r2SCAN run on AuCoNb₂ (space group No. 123) finished: mean atomic volume = 15.8 Å³ per atom